First-principles data

alpha-trimagnesium dinitride, (111) surface plane / r2SCAN / E_vac − E_VBM 3.51 eV
tetragonal ordered MgSe0.5S0.5 in P-4m2, #115, (100) surface plane / r2SCAN / surface energy per unit area 0.60 J/m2
tetragonal YSc2Al intermetallic in P4/mmm, #123 / r2SCAN / bulk modulus B 58 GPa
tetragonal ditantalum silicide (Ta2Si) in I4/mcm, #140 / r2SCAN / cell volume per atom 16.0 Å3/atom
trigonal indium vanadium selenide In2VSe4 in P-3m1, #164 / r2SCAN+rVV10 / net magnetic moment μ 0.00 μB per atom
orthorhombic hafnium pentatelluride (HfTe5) in Cmcm, #63 / rev-vdW-DF2 / net magnetic moment μ 0.00 μB per atom
cubic actinium aluminum oxide AcAlO3 in Pm-3m, #221 / HSEsol / E_f -3.54 eV atom⁻¹
monoclinic MgTeO4 in P2/c, #13, (10-1) surface plane / r2SCAN / surface energy per unit area 1.14 J/m2
orthorhombic dierbium trisulfide (Er2S3) in Pnma, #62 / a photovoltaic cell's simulation (drift-diffusion, with HSE06's gap and AMSET on r2SCAN's bands) / PCE under a 450 nm laser 28.0 % / FF under 450 nm laser irradiation 82 % / Jsc/Pin (450 nm laser) 352 mA/W / PV cell open circuit voltage under laser light (λ = 450 nm) 0.97 V
triclinic LiAl(PO4)(OH) in P-1, #2, (110) surface plane / r2SCAN / E_vac − E_VBM 6.00 eV
tetragonal Ba5OS4 in I4, #79 / r2SCAN / bulk modulus B 43 GPa
tetragonal zinc beryllium oxide ZnBe3O4 in I-42m, #121, (102) surface plane / r2SCAN / surface energy per unit area 1.26 J/m2
trigonal BaLa2Co intermetallic in P-3m1, #164 / r2SCAN / cell volume per atom 37.0 Å3/atom
marcasite-type ruthenium diphosphide in Pnnm, #58 / HSE06 / theoretical minimum vertical gap between the valence and conduction bands 1.78 eV / theoretical band-gap energy (incl. SOC) 1.06 eV; vs observed: optical gap 0.8 eV (298 K)
tetragonal hafnium tantalum silicide Hf2TaSi2 in P4/mbm, #127 / r2SCAN, Reuss's bound at 300 K / r2SCAN-calculated K_Reuss at 300 K 169.1 GPa
orthorhombic monosodium cyanamide (NaCN2H) in Pbcm, #57 / diffusion Monte Carlo on cohesion (with LDA's fixed nodes, against r2SCAN+rVV10) / change in cohesive energy on going from DFT to diffusion QMC -0.04 eV atom⁻¹
perovskite dysprosium orthogallate / G0W0 from r2SCAN (remark: 4f levels left out) / minimum direct G0W0 band gap (r2SCAN starting point) 6.43 eV / Eg,dir − Eg (G0W0 on r2SCAN) 0.00 eV
orthorhombic Ti4MoCo intermetallic in Cmmm, #65 / r2SCAN / bulk modulus B 135 GPa
triclinic RbBaP3O9·3H2O in P-1, #2 / r2SCAN0 / net magnetic moment μ 0.00 μB per atom
tetragonal Ga2SiSe in I-42d, #122 / r2SCAN / E_f -0.31 eV atom⁻¹
stannite Cu2CdSiTe4 in I-42m / r2SCAN / E_f -0.23 eV atom⁻¹
tetragonal copper indium aluminum sulfide Cu2InAlS4 in I-4, #82, wavelength: 589 / HSE06 with independent particles / independent-particle optical dielectric constant from the HSE06 band structure 5.81
orthorhombic vanadium boride V3B4 in Immm, #71 / r2SCAN / net magnetic moment μ 0.00 μB per atom
monoclinic zirconium niobium carbide Zr2Nb2C3 in C2/m, #12, (31-1) surface plane / r2SCAN / work function Φ 3.77 eV
orthorhombic potassium aluminum antimonide K3AlSb2 in Ibam, #72 / r2SCAN / E_f -0.58 eV atom⁻¹
trigonal LaNiIO6 in P312, #149 / HSE06 / theoretical minimum vertical gap between the valence and conduction bands 3.97 eV
Co2Sn3Se3 in R-3, (4-1-32) surface, no spin / r2SCAN / surface energy per unit area 0.94 J/m2
rhombohedral Sr3Ga(BO3)3 in R-3, #148 / derived from the RPA on the volume (on r2SCAN's orbitals) / RPA mass density 4.59 g cm⁻³
beta-copper tetraborate / HSE06 / E_f -2.20 eV atom⁻¹
tetragonal Hf4NiGa intermetallic in P4/mcc, #124, (100) surface plane / r2SCAN / work function Φ 4.22 eV
tetragonal Fe2MnGa intermetallic in I4/mmm, #139, (110) surface plane / r2SCAN / surface energy per unit area 1.79 J/m2
cubic Ni3Ga intermetallic in Pm-3m, #221 / r2SCAN / net magnetic moment μ 0.24 μB per atom; vs observed: Ni3Ga (Pm-3m): saturation moment per atom 0.029 μB (doped with 0.1 at.% Fe; printed per Fe atom, magnetization)